CuHfGe2 (space group P4/nmm) by r2SCAN => V/N 16.1 Å^3/atom
MoW2Ta2S10 (space group Cm) by rVV10 => V/N 19.0 Å^3/atom